DFT-r2SCAN run on RbY(CO3)2 in R-3m finished: bulk modulus = 43 GPa
DFT-r2SCAN run on tetragonal ZnRuTcMo in P4/nmm finished: bulk modulus = 256 GPa